* wurtzite-phase AlN(0001) layer between two aluminum (111) contacts held at the same potential, 8 cation planes thick, fcc Al strained to fit the film, abrupt single-domain model, polarized from bottom to top, with one N vacancy in the layer of cation plane 4 from the bottom, one per 58 Å², neutral cell: r2SCAN+rVV10 (remark: not checked against measurements; an electrode reconstructed) vacancy creation energy referred to N2 at 0 K, with no correction 6.02 eV, number of electrons donated by the defect to the bottom electrode's own atoms (Bader analysis) 0.34, Bader electron transfer ΔN (defect → top-electrode atoms) -0.09